At the PET-MAD-S 1.6 (machine-learned potential) level, Cl<sub>6</sub>Fr<sub>2</sub>KSc [Fm-3m, cubic] shows a longitudinal sound velocity v<sub>l</sub> (polycrystalline) of 2.934 km s⁻¹, a polycrystalline shear wave velocity of 1.594 km s⁻¹ and a Θ<sub>D</sub> (elastic) of 165.4 K. At the PET-OMat-S (machine-learned potential) level, cesium hexachloroniobate(V) (CsNbCl<sub>6</sub>) [F-43m, cubic] shows a longitudinal sound velocity v<sub>l</sub> (polycrystalline) of 1.575 km s⁻¹, a polycrystalline shear wave velocity of 0.695 km s⁻¹ and a Θ<sub>D</sub> (elastic) of 69.62 K. At the PET-OMat-S (machine-learned potential) level, LaPt4Ag [F-43m] shows a longitudinal sound velocity v<sub>l</sub> (polycrystalline) of 3.882 km s⁻¹, a polycrystalline shear wave velocity of 1.978 km s⁻¹ and a Θ<sub>D</sub> (elastic) of 247.9 K. At the DFT-r2SCAN level, Pb<sub>3</sub>S<sub>4</sub>Sn [Pm-3m, cubic] shows a longitudinal sound velocity v<sub>l</sub> (polycrystalline) of 3.834 km s⁻¹, a polycrystalline shear wave velocity of 2.168 km s⁻¹ and a Θ<sub>D</sub> (elastic) of 242.0 K.